Relaxed structures from a DFT study of a C dangling bond (backed by three C) near the interface of SiO2 on diamond(111)

They can include metastable forms and reference structures, such as a clean host or a free molecule. Learned potentials proposed many of the starting structures, and made any amorphous part.

A reaction's end (C200H5O66Si24, charge +1), relaxed in r2SCAN:
295
Lattice="10.0686 0 0 1.2586 10.8996 0 0.5318 0.5294 20.6019" pbc="T T T"
C 0.135 0.131 0.698
C 2.666 0.127 0.711
C 5.167 0.111 0.665
C 7.689 0.124 0.689
C 1.391 2.316 0.709
C 3.913 2.31 0.678
C 6.428 2.302 0.683
C 8.964 2.307 0.731
C 2.64 4.503 0.724
C 5.167 4.493 0.697
C 7.696 4.478 0.692
C 10.202 4.483 0.748
C 8.932 6.642 0.731
C 1.377 6.658 0.68
C 3.898 6.686 0.721
C 6.424 6.676 0.707
C 5.167 8.845 0.731
C 7.676 8.833 0.705
C 10.198 8.84 0.676
C 2.66 8.854 0.683
C 2.655 1.581 1.211
C 5.168 1.575 1.171
C 7.689 1.575 1.215
C 10.209 1.58 1.223
C 1.385 3.766 1.246
C 3.911 3.765 1.212
C 6.425 3.759 1.2
C 8.952 3.762 1.245
C 2.641 5.95 1.21
C 5.164 5.945 1.236
C 7.677 5.931 1.212
C 10.199 5.927 1.24
C 1.393 8.119 1.183
C 3.91 8.13 1.226
C 6.419 8.122 1.228
C 8.938 8.112 1.214
C 2.654 10.301 1.229
C 5.173 10.293 1.215
C 7.685 10.295 1.217
C 10.203 10.295 1.19
C 5.168 1.577 2.738
C 1.392 8.12 2.745
C 10.202 10.294 2.745
C 2.654 1.583 2.758
C 7.684 1.576 2.755
C 10.207 1.579 2.763
C 1.394 3.759 2.776
C 3.91 3.76 2.757
C 6.425 3.758 2.752
C 8.941 3.759 2.773
C 2.643 5.945 2.759
C 5.165 5.94 2.767
C 7.679 5.933 2.759
C 10.204 5.941 2.771
C 3.904 8.124 2.763
C 6.428 8.118 2.764
C 8.944 8.118 2.757
C 2.652 10.3 2.763
C 5.173 10.305 2.758
C 7.685 10.299 2.756
C 8.944 0.849 3.266
C 1.395 0.855 3.275
C 3.912 0.856 3.268
C 6.425 0.853 3.265
C 2.653 3.034 3.279
C 5.168 3.031 3.264
C 7.682 3.03 3.274
C 10.202 3.031 3.284
C 1.392 5.215 3.284
C 3.905 5.214 3.272
C 6.423 5.21 3.275
C 8.941 5.212 3.28
C 2.648 7.396 3.271
C 5.165 7.395 3.276
C 7.684 7.39 3.272
C 10.204 7.394 3.271
C 1.391 9.571 3.264
C 3.911 9.576 3.275
C 6.427 9.574 3.273
C 8.945 9.572 3.267
C 1.393 0.854 4.814
C 3.911 0.857 4.813
C 6.425 0.854 4.81
C 8.943 0.85 4.81
C 2.653 3.033 4.821
C 5.167 3.031 4.814
C 7.681 3.03 4.815
C 10.201 3.031 4.82
C 1.394 5.214 4.821
C 3.907 5.212 4.814
C 6.425 5.21 4.814
C 8.942 5.213 4.816
C 2.648 7.394 4.813
C 5.167 7.393 4.813
C 7.687 7.391 4.812
C 10.205 7.394 4.814
C 1.391 9.572 4.808
C 3.91 9.576 4.813
C 6.428 9.575 4.811
C 8.946 9.573 4.811
C 1.392 2.306 5.332
C 3.909 2.308 5.334
C 6.424 2.304 5.329
C 8.94 2.302 5.328
C 2.652 4.488 5.335
C 5.165 4.485 5.327
C 7.682 4.485 5.326
C 10.202 4.486 5.329
C 1.394 6.668 5.332
C 3.907 6.665 5.326
C 6.426 6.666 5.324
C 8.945 6.665 5.326
C 2.648 8.847 5.323
C 5.169 8.847 5.322
C 7.687 8.848 5.321
C 10.205 8.846 5.326
C 3.909 11.03 5.327
C 6.427 11.029 5.325
C 8.942 11.025 5.325
C 11.459 11.025 5.323
C 1.39 2.306 6.873
C 3.906 2.308 6.883
C 6.423 2.304 6.874
C 8.939 2.302 6.87
C 2.652 4.488 6.879
C 5.166 4.485 6.872
C 7.684 4.485 6.863
C 10.202 4.486 6.865
C 1.395 6.667 6.874
C 3.909 6.665 6.869
C 6.43 6.666 6.864
C 8.947 6.664 6.865
C 2.649 8.848 6.862
C 5.169 8.848 6.857
C 7.69 8.848 6.86
C 10.207 8.845 6.869
C 3.907 11.03 6.867
C 6.426 11.029 6.866
C 8.942 11.025 6.872
C 11.458 11.026 6.864
C 2.644 1.582 7.395
C 5.164 1.58 7.391
C 7.679 1.575 7.394
C 10.199 1.576 7.384
C 1.392 3.761 7.382
C 3.907 3.763 7.401
C 6.425 3.76 7.379
C 8.941 3.756 7.372
C 2.651 5.942 7.396
C 5.172 5.939 7.381
C 7.684 5.939 7.378
C 10.208 5.938 7.381
C 1.398 8.117 7.391
C 3.907 8.12 7.365
C 6.435 8.125 7.365
C 8.948 8.117 7.372
C 2.645 10.303 7.375
C 5.168 10.302 7.369
C 7.682 10.3 7.381
C 10.202 10.297 7.383
C 5.159 1.58 8.941
C 10.195 1.578 8.929
C 1.389 3.76 8.917
C 6.427 3.76 8.914
C 8.941 3.764 8.901
C 5.18 5.942 8.93
C 7.695 5.934 8.922
C 10.201 5.932 8.921
C 3.91 8.133 8.893
C 6.443 8.124 8.908
C 8.95 8.114 8.905
C 2.651 10.297 8.911
C 5.156 10.3 8.904
C 7.685 10.301 8.937
C 10.201 10.296 8.926
C 2.64 1.581 8.951
C 7.679 1.576 8.952
C 3.907 3.763 8.962
C 2.65 5.942 8.958
C 1.4 8.115 8.951
C 3.888 0.849 9.435
C 7.696 3.035 9.43
C 10.185 3.034 9.418
C 6.443 5.216 9.448
C 8.947 5.208 9.41
C 5.183 7.417 9.366
C 7.699 7.382 9.434
C 10.211 7.376 9.438
C 1.398 9.565 9.445
C 3.905 9.575 9.397
C 6.417 9.578 9.399
C 8.945 9.569 9.432
C 1.384 0.845 9.457
C 6.415 0.85 9.464
C 8.934 0.85 9.452
C 2.642 3.036 9.472
C 5.164 3.033 9.452
C 1.383 5.213 9.458
C 3.916 5.221 9.458
C 2.668 7.404 9.459
H 8.947 5.197 10.495
H 3.879 9.583 10.482
O 3.815 0.798 10.845
O 7.743 3.051 10.833
O 10.13 3.051 10.817
O 5.235 7.516 10.792
O 8.934 9.569 10.843
O 1.395 0.808 10.885
O 6.392 0.81 10.901
O 8.911 0.843 10.859
O 2.632 3.04 10.893
O 5.165 3.018 10.871
O 1.34 5.22 10.885
O 6.487 5.221 10.883
O 3.962 5.252 10.891
O 10.218 7.323 10.852
O 7.706 7.357 10.861
O 2.733 7.475 10.9
O 1.433 9.538 10.861
O 6.345 9.543 10.91
H 5.792 8.57 11.088
Si 1.32 3.733 11.531
Si 6.466 3.722 11.512
Si 4 6.718 11.532
Si 8.99 8.107 11.508
Si 11.418 11.002 11.541
Si 6.341 11.103 11.596
O 4.49 6.874 13.024
O 1.07 3.644 13.094
O 6.544 3.584 13.09
O 9.024 8.262 13.084
O 11.328 10.927 13.127
O 6.167 11.084 13.176
O 7.174 6.795 14.088
Si 5.557 6.571 14.224
Si 5.832 3.628 14.544
Si 8.491 7.706 14.502
Si 4.899 0.79 14.716
O 4.76 2.414 14.663
Si 0.821 3.334 14.659
O 5.131 5.074 14.65
Si 11.506 11.143 14.725
O 0.748 1.744 14.94
O 9.487 3.924 15.216
O 9.755 6.936 15.183
O 6.371 0.56 15.292
O 2.095 4.057 15.337
O 5.128 7.638 15.317
O 2.573 10.136 15.277
O 8.171 8.944 15.502
O 10.127 10.82 15.51
O 5.031 10.952 15.612
O 6.951 3.633 15.687
Si 8.633 10.428 16.008
Si 8.332 4.133 16.337
Si 3.752 10.268 16.376
O 3.187 6.284 16.505
Si 2.361 4.905 16.684
Si 9.847 6.468 16.748
Si 4.399 7.332 16.714
O 8.409 5.685 16.875
O 3.972 8.833 17.107
O 10.955 5.363 17.175
O 10.263 7.77 17.645
O 8.423 10.61 17.602
O 3.26 11.157 17.637
O 8.462 3.251 17.675
O 3.106 3.853 17.665
O 5.507 6.647 17.673
Si 8.288 3.493 19.244
Si 3.179 3.618 19.247
Si 10.631 7.866 19.223
Si 8.257 10.774 19.193
Si 3.202 10.899 19.225
Si 5.67 6.529 19.257
O 5.684 0.58 19.835
O 1.87 7.14 19.847
O 10.712 9.356 19.842
O 0.66 0.676 19.895
O 3.243 0.652 19.906
O 8.232 0.653 19.875
O 6.966 2.821 19.87
O 9.565 2.846 19.942
O 1.896 2.887 19.89
O 4.45 2.854 19.861
O 5.693 5.039 19.87
O 8.279 4.994 19.864
O 3.127 5.073 19.924
O 9.432 7.102 19.942
O 4.42 7.276 19.922
O 6.944 7.258 19.894
O 8.179 9.326 19.894
O 3.239 9.4 19.857
H 5.698 9.372 20.247
H 10.734 5.009 20.266

A reaction's end (C200H5O66Si24, charge +1), relaxed in r2SCAN:
295
Lattice="10.0686 0 0 1.2586 10.8996 0 0.5318 0.5294 20.6019" pbc="T T T"
C 0.135 0.13 0.696
C 2.666 0.126 0.711
C 5.168 0.11 0.664
C 7.688 0.123 0.689
C 1.391 2.316 0.708
C 3.913 2.31 0.677
C 6.428 2.302 0.682
C 8.964 2.307 0.732
C 2.64 4.502 0.724
C 5.167 4.494 0.694
C 7.696 4.477 0.692
C 10.202 4.483 0.749
C 8.931 6.641 0.731
C 1.377 6.657 0.679
C 3.898 6.685 0.719
C 6.423 6.675 0.706
C 5.167 8.844 0.731
C 7.676 8.832 0.706
C 10.197 8.839 0.674
C 2.659 8.853 0.681
C 2.655 1.581 1.211
C 5.169 1.574 1.17
C 7.689 1.574 1.217
C 10.209 1.579 1.223
C 1.385 3.766 1.246
C 3.911 3.765 1.211
C 6.425 3.759 1.2
C 8.952 3.761 1.246
C 2.64 5.949 1.209
C 5.164 5.944 1.234
C 7.677 5.93 1.212
C 10.199 5.927 1.241
C 1.393 8.118 1.182
C 3.91 8.129 1.224
C 6.419 8.121 1.227
C 8.937 8.111 1.214
C 2.654 10.301 1.229
C 5.174 10.292 1.214
C 7.685 10.294 1.218
C 10.203 10.294 1.19
C 5.168 1.577 2.738
C 1.391 8.119 2.744
C 10.201 10.294 2.745
C 2.654 1.583 2.757
C 7.684 1.576 2.756
C 10.207 1.579 2.762
C 1.393 3.758 2.776
C 3.91 3.76 2.756
C 6.425 3.758 2.752
C 8.94 3.759 2.774
C 2.643 5.944 2.757
C 5.165 5.939 2.766
C 7.679 5.932 2.76
C 10.203 5.94 2.771
C 3.904 8.123 2.762
C 6.428 8.117 2.763
C 8.943 8.118 2.757
C 2.652 10.3 2.762
C 5.173 10.304 2.757
C 7.685 10.298 2.757
C 8.944 0.848 3.267
C 1.394 0.854 3.273
C 3.912 0.856 3.266
C 6.425 0.852 3.266
C 2.652 3.034 3.278
C 5.167 3.03 3.264
C 7.682 3.03 3.275
C 10.202 3.031 3.285
C 1.391 5.214 3.284
C 3.905 5.214 3.271
C 6.423 5.209 3.275
C 8.941 5.212 3.281
C 2.647 7.395 3.269
C 5.165 7.394 3.274
C 7.684 7.389 3.273
C 10.203 7.393 3.272
C 1.39 9.571 3.262
C 3.911 9.575 3.271
C 6.428 9.573 3.272
C 8.944 9.571 3.268
C 1.392 0.855 4.813
C 3.912 0.857 4.812
C 6.425 0.853 4.812
C 8.941 0.85 4.812
C 2.652 3.033 4.82
C 5.167 3.03 4.813
C 7.681 3.03 4.816
C 10.201 3.03 4.821
C 1.393 5.214 4.821
C 3.906 5.211 4.814
C 6.424 5.21 4.814
C 8.941 5.213 4.817
C 2.647 7.392 4.811
C 5.167 7.391 4.812
C 7.686 7.391 4.813
C 10.204 7.394 4.814
C 1.389 9.572 4.807
C 3.91 9.575 4.812
C 6.429 9.574 4.811
C 8.945 9.572 4.812
C 1.392 2.306 5.333
C 3.908 2.308 5.334
C 6.423 2.303 5.331
C 8.94 2.301 5.33
C 2.651 4.488 5.335
C 5.164 4.484 5.328
C 7.682 4.484 5.328
C 10.201 4.486 5.33
C 1.392 6.667 5.332
C 3.907 6.666 5.323
C 6.426 6.665 5.327
C 8.944 6.665 5.328
C 2.647 8.845 5.313
C 5.171 8.845 5.314
C 7.687 8.847 5.325
C 10.203 8.845 5.328
C 3.91 11.031 5.317
C 6.425 11.027 5.323
C 8.942 11.024 5.329
C 11.461 11.023 5.321
C 1.39 2.305 6.874
C 3.906 2.307 6.883
C 6.423 2.303 6.875
C 8.939 2.301 6.872
C 2.651 4.488 6.879
C 5.164 4.484 6.871
C 7.682 4.485 6.863
C 10.201 4.486 6.866
C 1.393 6.667 6.875
C 3.908 6.66 6.873
C 6.428 6.666 6.867
C 8.944 6.664 6.866
C 2.648 8.845 6.859
C 5.172 8.846 6.857
C 7.688 8.848 6.865
C 10.205 8.845 6.872
C 3.908 11.03 6.864
C 6.429 11.029 6.873
C 8.941 11.025 6.875
C 11.455 11.027 6.871
C 3.908 8.123 7.335
C 2.653 10.297 7.343
C 5.164 10.297 7.341
C 2.644 1.583 7.398
C 5.162 1.58 7.395
C 7.679 1.575 7.397
C 10.2 1.577 7.388
C 1.391 3.762 7.383
C 3.905 3.762 7.401
C 6.423 3.759 7.379
C 8.94 3.756 7.374
C 2.647 5.942 7.399
C 5.171 5.936 7.384
C 7.682 5.939 7.381
C 10.205 5.939 7.384
C 1.394 8.116 7.395
C 6.436 8.124 7.381
C 8.945 8.116 7.378
C 7.682 10.299 7.391
C 10.201 10.296 7.388
C 5.157 1.579 8.941
C 10.196 1.577 8.931
C 1.387 3.762 8.917
C 6.425 3.76 8.913
C 8.94 3.764 8.902
C 5.175 5.943 8.925
C 7.692 5.933 8.922
C 10.197 5.934 8.923
C 3.912 8.136 8.923
C 6.439 8.124 8.926
C 8.946 8.114 8.909
C 5.152 10.294 8.94
C 7.679 10.3 8.941
C 10.2 10.295 8.929
C 2.64 1.582 8.954
C 7.679 1.577 8.952
C 3.904 3.764 8.957
C 2.648 5.944 8.956
C 1.397 8.113 8.956
C 2.658 10.291 8.951
C 3.908 9.573 9.178
C 7.694 3.036 9.433
C 10.185 3.035 9.421
C 6.438 5.215 9.447
C 8.943 5.207 9.41
C 5.193 7.412 9.404
C 7.693 7.378 9.445
C 10.203 7.376 9.447
C 8.941 9.569 9.437
C 1.39 0.853 9.47
C 3.882 0.857 9.453
C 6.416 0.853 9.474
C 8.935 0.85 9.456
C 2.639 3.04 9.473
C 5.16 3.034 9.452
C 1.378 5.216 9.459
C 3.911 5.22 9.461
C 2.657 7.404 9.476
C 1.392 9.555 9.459
C 6.42 9.566 9.465
H 8.941 5.198 10.495
O 3.824 0.817 10.849
O 10.131 3.05 10.818
O 7.742 3.06 10.835
O 5.225 7.48 10.777
O 8.942 9.573 10.845
O 1.395 0.805 10.887
O 8.915 0.846 10.858
O 6.401 0.854 10.896
O 2.625 3.038 10.887
O 5.157 3.027 10.864
O 1.327 5.222 10.882
O 3.93 5.234 10.88
O 6.481 5.217 10.874
O 7.707 7.338 10.858
O 10.209 7.334 10.855
O 2.725 7.464 10.898
O 1.435 9.54 10.865
O 6.363 9.576 10.884
Si 1.32 3.739 11.532
Si 6.456 3.724 11.512
Si 4.033 6.718 11.51
Si 8.964 8.11 11.511
Si 11.415 11.002 11.552
Si 6.361 11.054 11.566
H 3.852 9.63 12.353
O 4.473 6.765 13.026
O 1.075 3.639 13.094
O 6.524 3.613 13.091
O 9.021 8.262 13.087
H 3.775 9.476 13.075
O 11.311 10.941 13.135
O 6.211 11.108 13.156
O 7.172 6.786 14.099
Si 5.552 6.557 14.218
Si 8.482 7.704 14.501
Si 5.834 3.625 14.559
Si 4.9 0.791 14.688
O 4.758 2.417 14.666
Si 0.834 3.334 14.66
O 5.161 5.074 14.736
Si 11.498 11.149 14.733
O 0.757 1.744 14.946
O 9.504 3.926 15.219
O 9.749 6.934 15.183
O 6.357 0.561 15.31
O 2.108 4.061 15.334
O 5.112 7.648 15.291
O 2.554 10.132 15.292
O 8.172 8.942 15.506
O 10.117 10.833 15.517
O 5.018 10.955 15.58
O 6.978 3.584 15.68
Si 8.624 10.429 16.007
Si 8.341 4.119 16.333
Si 3.757 10.274 16.365
O 3.185 6.296 16.515
Si 2.367 4.912 16.679
Si 9.844 6.462 16.743
Si 4.404 7.341 16.697
O 8.409 5.671 16.876
O 3.986 8.843 17.104
O 10.959 5.363 17.173
O 10.258 7.764 17.645
O 8.426 10.604 17.606
O 3.271 11.161 17.635
O 8.475 3.245 17.678
O 3.108 3.858 17.665
O 5.512 6.66 17.666
Si 8.291 3.492 19.242
Si 3.179 3.619 19.243
Si 5.67 6.532 19.248
Si 10.629 7.863 19.219
Si 8.258 10.772 19.191
Si 3.205 10.899 19.219
O 5.685 0.579 19.837
O 1.868 7.139 19.849
O 10.711 9.353 19.843
O 0.663 0.675 19.895
O 3.244 0.651 19.908
O 8.232 0.652 19.877
O 6.968 2.82 19.872
O 9.565 2.845 19.946
O 1.898 2.886 19.89
O 4.45 2.854 19.861
O 5.693 5.041 19.868
O 8.28 4.992 19.866
O 3.127 5.072 19.925
O 9.432 7.101 19.944
O 4.42 7.276 19.922
O 6.943 7.257 19.894
O 8.179 9.326 19.897
O 3.24 9.4 19.857
H 5.699 9.372 20.247
H 10.733 5.008 20.266

A reaction's end (C200H5O66Si24, charge +1), relaxed in HSE06:
295
Lattice="10.0686 0 0 1.2586 10.8996 0 0.5318 0.5294 20.6019" pbc="T T T"
C 0.135 0.131 0.711
C 2.664 0.128 0.728
C 5.167 0.112 0.679
C 7.686 0.124 0.703
C 1.389 2.318 0.725
C 3.909 2.313 0.695
C 6.426 2.305 0.699
C 8.96 2.309 0.746
C 2.637 4.503 0.742
C 5.164 4.497 0.714
C 7.693 4.479 0.71
C 8.929 6.643 0.75
C 1.373 6.659 0.698
C 3.895 6.687 0.741
C 6.42 6.678 0.726
C 7.673 8.835 0.721
C 10.195 8.839 0.691
C 2.658 8.855 0.7
C 10.199 4.485 0.77
C 5.164 8.846 0.753
C 2.653 1.583 1.228
C 5.166 1.576 1.185
C 7.687 1.576 1.229
C 10.207 1.581 1.236
C 3.908 3.767 1.228
C 6.422 3.761 1.217
C 7.673 5.932 1.23
C 2.637 5.951 1.228
C 1.391 8.12 1.2
C 3.907 8.132 1.244
C 6.417 8.123 1.245
C 8.935 8.113 1.23
C 2.652 10.303 1.244
C 5.172 10.296 1.231
C 7.683 10.296 1.232
C 10.201 10.296 1.203
C 1.383 3.767 1.263
C 8.949 3.762 1.261
C 5.161 5.947 1.253
C 10.196 5.929 1.258
C 5.166 1.579 2.748
C 2.652 1.584 2.768
C 7.682 1.577 2.765
C 10.205 1.58 2.772
C 1.391 3.76 2.787
C 3.908 3.762 2.767
C 6.422 3.76 2.763
C 8.938 3.76 2.784
C 2.64 5.946 2.769
C 5.163 5.942 2.779
C 7.676 5.934 2.771
C 10.2 5.942 2.783
C 1.39 8.121 2.754
C 3.901 8.126 2.775
C 6.425 8.12 2.775
C 8.94 8.12 2.767
C 2.65 10.302 2.772
C 5.171 10.306 2.768
C 7.682 10.3 2.766
C 10.2 10.296 2.753
C 1.393 0.856 3.282
C 3.91 0.858 3.276
C 6.423 0.854 3.273
C 8.942 0.85 3.273
C 2.651 3.035 3.287
C 5.165 3.032 3.272
C 7.679 3.031 3.282
C 10.199 3.032 3.291
C 1.389 5.216 3.292
C 3.902 5.215 3.28
C 6.42 5.211 3.283
C 8.938 5.213 3.288
C 2.645 7.397 3.279
C 5.163 7.397 3.285
C 7.681 7.392 3.281
C 10.2 7.396 3.279
C 1.389 9.573 3.271
C 3.909 9.578 3.283
C 6.425 9.576 3.282
C 8.942 9.573 3.275
C 1.391 0.856 4.816
C 3.91 0.858 4.816
C 6.423 0.855 4.813
C 8.94 0.851 4.811
C 2.65 3.034 4.823
C 5.165 3.031 4.816
C 7.679 3.031 4.817
C 10.199 3.031 4.822
C 1.39 5.215 4.822
C 3.904 5.213 4.816
C 6.421 5.212 4.817
C 8.939 5.214 4.818
C 2.646 7.395 4.814
C 5.164 7.395 4.817
C 7.683 7.393 4.815
C 10.201 7.396 4.815
C 1.389 9.574 4.809
C 3.909 9.578 4.816
C 6.426 9.577 4.815
C 8.943 9.575 4.813
C 1.39 2.307 5.332
C 3.906 2.309 5.335
C 6.422 2.305 5.33
C 8.938 2.302 5.328
C 2.649 4.489 5.334
C 5.162 4.485 5.327
C 7.679 4.486 5.326
C 10.199 4.487 5.328
C 1.39 6.669 5.329
C 3.905 6.666 5.325
C 6.423 6.668 5.326
C 8.941 6.667 5.326
C 2.646 8.849 5.32
C 5.167 8.849 5.324
C 7.684 8.85 5.324
C 10.202 8.848 5.325
C 3.908 11.031 5.327
C 6.426 11.03 5.327
C 8.941 11.027 5.326
C 11.457 11.027 5.322
C 1.389 2.306 6.868
C 3.904 2.309 6.878
C 6.421 2.304 6.869
C 8.938 2.302 6.864
C 2.648 4.488 6.872
C 5.162 4.486 6.865
C 7.68 4.486 6.857
C 10.198 4.487 6.859
C 1.39 6.667 6.864
C 3.906 6.666 6.861
C 6.425 6.669 6.861
C 8.941 6.666 6.859
C 2.648 8.85 6.852
C 10.202 8.847 6.862
C 5.17 8.851 6.856
C 7.685 8.851 6.859
C 3.908 11.031 6.863
C 6.426 11.03 6.863
C 8.94 11.026 6.869
C 11.458 11.027 6.858
C 2.643 1.583 7.389
C 5.163 1.581 7.385
C 7.679 1.575 7.387
C 10.198 1.577 7.377
C 1.388 3.762 7.373
C 3.903 3.764 7.392
C 6.422 3.761 7.37
C 8.938 3.757 7.363
C 2.646 5.944 7.382
C 5.168 5.939 7.373
C 7.678 5.94 7.37
C 10.201 5.94 7.371
C 1.394 8.119 7.372
C 3.905 8.122 7.353
C 6.432 8.128 7.37
C 8.942 8.119 7.365
C 2.646 10.304 7.364
C 5.17 10.304 7.367
C 7.681 10.303 7.381
C 10.203 10.297 7.375
C 2.64 1.582 8.939
C 5.158 1.583 8.927
C 7.679 1.577 8.939
C 10.195 1.578 8.918
C 1.384 3.761 8.903
C 3.901 3.765 8.946
C 6.424 3.761 8.899
C 8.938 3.765 8.886
C 2.643 5.94 8.937
C 5.173 5.944 8.913
C 7.687 5.935 8.906
C 10.193 5.935 8.905
C 1.392 8.115 8.922
C 3.914 8.134 8.877
C 6.436 8.13 8.908
C 8.942 8.116 8.893
C 2.656 10.298 8.896
C 5.162 10.301 8.894
C 7.681 10.303 8.928
C 10.2 10.295 8.916
C 1.385 0.845 9.44
C 8.937 0.848 9.435
C 3.89 0.851 9.429
C 5.16 3.036 9.436
C 7.695 3.037 9.413
C 10.183 3.035 9.406
C 1.371 5.214 9.44
C 3.908 5.225 9.438
C 6.434 5.215 9.432
C 8.939 5.209 9.39
C 2.664 7.402 9.395
C 5.18 7.417 9.371
C 7.686 7.381 9.422
C 10.198 7.379 9.42
C 1.405 9.565 9.406
C 3.912 9.577 9.378
C 6.417 9.58 9.441
C 8.941 9.57 9.42
C 6.416 0.856 9.458
C 2.636 3.038 9.457
H 8.938 5.199 10.475
H 3.938 9.59 10.462
O 5.203 7.511 10.748
O 3.829 0.824 10.825
O 8.927 0.811 10.839
O 5.155 3.04 10.842
O 10.132 3.047 10.8
O 7.747 3.06 10.807
O 7.703 7.332 10.834
O 10.212 7.35 10.829
O 8.957 9.566 10.824
O 1.399 0.788 10.862
O 6.4 0.857 10.877
O 2.617 3.048 10.869
O 1.319 5.227 10.855
O 6.464 5.213 10.857
O 3.893 5.269 10.862
O 2.703 7.471 10.904
O 1.484 9.505 10.856
O 6.372 9.582 10.861
H 2.179 8.357 11.141
Si 1.314 3.744 11.512
Si 6.464 3.713 11.487
Si 4.107 6.7 11.524
Si 8.946 8.106 11.487
Si 11.432 11.015 11.542
Si 6.357 11.057 11.541
O 4.493 6.835 13.037
O 6.553 3.586 13.063
O 1.074 3.68 13.079
O 9.042 8.242 13.063
O 11.348 10.881 13.117
O 6.19 11.097 13.137
O 7.197 6.801 14.088
Si 5.588 6.562 14.227
Si 5.863 3.612 14.527
Si 8.51 7.715 14.493
O 4.783 2.41 14.642
Si 0.836 3.341 14.643
Si 4.893 0.781 14.67
O 5.182 5.064 14.656
Si 11.495 11.148 14.721
O 0.746 1.746 14.877
O 9.516 3.919 15.231
O 9.773 6.954 15.183
O 6.339 0.542 15.309
O 2.117 4.033 15.338
O 5.153 7.62 15.321
O 2.546 10.146 15.301
O 8.2 8.95 15.493
O 10.107 10.857 15.493
O 5.004 10.961 15.567
O 6.992 3.605 15.661
Si 8.625 10.437 16.015
Si 8.35 4.127 16.339
Si 3.755 10.273 16.37
O 3.217 6.261 16.493
Si 2.377 4.893 16.679
Si 9.861 6.471 16.742
Si 4.412 7.325 16.711
O 8.428 5.683 16.857
O 10.975 5.371 17.149
O 3.972 8.828 17.076
O 8.432 10.608 17.615
O 8.454 3.271 17.695
O 3.094 3.853 17.688
O 5.504 6.665 17.701
O 10.266 7.754 17.669
O 3.286 11.141 17.655
Si 10.627 7.86 19.247
Si 8.257 10.773 19.21
Si 3.208 10.897 19.245
Si 8.284 3.498 19.266
Si 3.173 3.622 19.269
Si 5.664 6.536 19.283
O 5.688 0.579 19.859
O 0.666 0.674 19.915
O 3.242 0.652 19.932
O 8.228 0.651 19.898
O 6.966 2.825 19.896
O 1.896 2.89 19.917
O 4.443 2.859 19.886
O 5.689 5.047 19.898
O 8.275 4.993 19.894
O 1.862 7.141 19.878
O 6.937 7.26 19.922
O 8.177 9.33 19.918
O 10.71 9.349 19.868
O 3.239 9.404 19.884
O 9.559 2.85 19.964
O 3.123 5.072 19.951
O 9.43 7.102 19.969
O 4.416 7.277 19.951
H 10.731 5.01 20.289
H 5.696 9.373 20.27
